DFT results

Compound, Case, Functional, Remark, Result
monoclinic hafnia, "defect pair of N incorporated on the O sublattice and Sc incorporated on the Hf sublattice, charge -1, spin 1/2, on the O site with 4 Hf at a mean 2.20 Å, about C1 symmetry, nucleus: O with 2 Hf at 2.04 to 2.10 Å and 1 Sc at 2.07 Å, 2.63 Å from the atom with the most spin, mean of 2 alike", r2SCAN on HSE06 geometries, "this charge is never the stable one; the sign means little, as η is near 1", e²qQ/h for ¹⁷O -0.90 MHz
sapphire (aluminum oxide), "Au interstitial, charge 0, spin 1/2, about C1 symmetry, nucleus: O with 3 Al at 1.82 to 1.95 Å and 1 Au at 2.23 Å, 2.23 Å from the atom with the most spin", r2SCAN on HSE06 geometries, this charge is never the stable one, e²qQ/h for ¹⁷O 1.71 MHz; Voronoi spin population of the atom 0.145 electrons